DFT results

Within PBEsol, Cs2AgIrCl6 (space group Fm-3m) is found to have a volume per atom of 25.4 A^3/atom.
Within PBEsol, IrGa2O6 (space group Pnnm) is found to have a volume per atom of 10.7 A^3/atom.
Rh substituting for Ti in rock-salt TiN (space group Fm-3m) (1 in 16) was studied in r2SCAN, where its unit-cell parameter a equals 4.248 Å, its average bond length at the dopant site (6 nearest neighbors) equals 2.162 Å and its change in average atomic volume equals 0.581 %.
Within r2SCAN, the (110) surface of V5MnFe4 (space group P4/mmm) (4.0 Å film) (remark: doubtful) is found to have a specific surface energy of 2.30 J/m².
Cu substituting for Pt in BaPtP2 (space group P2/m) (1 in 8) was studied in r2SCAN, where its substitution energy E_sub equals 1.87 eV.
A neutral missing Si atom (site 5 of 6) in Si11C (space group P-4m2) (48-atom cell, Si-rich) was studied in HSE06 (remark: doubtful: it includes the strain energy of another functional's geometry), where its E_f equals 3.71 eV.
Within vdW-DF2, MgPt4Ni4 (space group I4/mmm) is found to have a net magnetization of 0.28 Bohr magnetons per atom.
Within r2SCAN, NbTi2SiC4 (space group P3m1) is found to have a DOS near EF (about ±0.4 eV) of 0.321 states/eV per atom.
A neutral missing Sr atom in SrPt4Ge2 (space group P4_2/mnm) (28-atom cell) was studied in r2SCAN, where its DOS near EF (about ±0.4 eV) equals 0.367 states/eV per atom.
Within r2SCAN, FePd5(010) surface (space group Cmmm) (11.4 Å film) (remark: doubtful: it includes the strain energy of another functional's geometry) is found to have a specific surface energy of 1.60 J/m².
Al2S2Se (space group C2/m) was studied in r²SCAN+D3(BJ), where its volume per atom equals 21.0 A^3/atom.
Y substituting for Nb in L10 NbIr (1 in 16) was studied in r2SCAN, where its unit-cell parameter a equals 2.886 Å, its c lattice constant equals 3.861 Å, its average bond length at the dopant site (12 nearest neighbors) equals 2.928 Å and its change in average atomic volume equals 1.501 %.
Within vdW-DF2, Zr2N2O (space group I4/mmm) is found to have a calculated smallest valence-to-conduction band gap at the same k-point of 2.164 eV.
Within PBEsol, PdTi2Ge2 (space group P4/mbm) is found to have a DOS near EF (about ±0.4 eV) of 0.682 states/eV per atom.
Sc2Pt4AlGe(010) surface (space group Amm2) (5.3 Å film) was studied in HSE06, where its DOS near EF (about ±0.2 eV) equals 0.408 states/eV per atom.
Within HSE06, a (11-20) thin film of barium hexafluorotitanate (about 7 Å thick) is found to have a calculated bandgap energy of 7.00 eV.
Within r²SCAN+SOC, the (10-10) surface of ThNF (space group R-3m) (6.9 Å film) is found to have a specific surface energy of 1.55 J/m².
Within PBEsol, GaBiV2O8 (space group P-1) is found to have a volume per atom of 11.5 A^3/atom.
Within sX-LDA, the (100) surface of BaIn2Ir4Sn4 (space group I-42m) (10.6 Å film) is found to have a calculated bandgap energy of 0.00 eV.
Cu4Ge2S2Te3Se (space group P1) was studied in r2SCAN, where its volume per atom equals 22.9 A^3/atom.
Within PET-OMat-S (machine-learned potential), Fe3Ni2Pt4 (space group Imm2) is found to have a volume per atom of 13.5 A^3/atom.
Within HSE06, Mg6Pt2Ag(10-10) surface (space group P-3m1) (11.9 Å film) is found to have a DOS near EF (about ±0.2 eV) of 0.309 states/eV per atom.
Within optB88-vdW, W substituting for Nb in TaNbRu4Rh2 (space group P4/mmm) (1 in 4) (remark: doubtful: it includes the strain energy of another functional's geometry) is found to have a substitution energy E_sub of 0.51 eV.
Within rVV10, a 2D sheet of Hf3TaSe8 (space group P2/m) (1 layer) is found to have an energy of cleavage of 0.41 J/m².
Within WC, PdAsS (space group P2_13) (remark: doubtful: it includes the strain energy of another functional's geometry) is found to have a ΔEf of -0.40 eV/atom.
Within r2SCAN, C substituting for N (site 2 of 4) in Y6ScGaN8 (space group R-3m) (1 in 24) is found to have a unit-cell parameter a of 3.398 Å, a c lattice constant of 65.68 Å, an average bond length at the dopant site (6 nearest neighbors) of 2.471 Å and a change in average atomic volume of 0.530 %.
Ag substituting for Ge in monoclinic indium germanate (1 in 6) was studied in LDA (remark: doubtful), where its calculated max. energy gap near EF equals 0.690 eV. Experiment gives undoped In2Ge2O7 (C2/m) a band gap of 4.43 eV.
Within PBEsol+D3(BJ), Ge substituting for P in In4PAs2Sb (space group P-4m2) (1 in 4) (remark: doubtful: it includes the strain energy of another functional's geometry) is found to have a substitution energy E_sub of 0.97 eV.
Within PBEsol, Mg2Cu (space group Fddd) is found to have a DOS near EF (about ±0.4 eV) of 0.335 states/eV per atom.
Within PBEsol, Mg5Ni (space group P4/mmm) (remark: without LO-TO splitting) is found to have a highest-frequency Γ mode without LO–TO splitting of 287 cm-1.
Ta substituting for Mo (next to 3 S and 3 Se) in WMo2S3Se3 (space group P3m1) (1 in 8) was studied in rVV10, where its substitution energy E_sub equals -0.50 eV.
La6GeBi2Te3 (space group C2/m) was studied in r²SCAN+rVV10, where its DOS near EF (about ±0.4 eV) equals 0.373 states/eV per atom.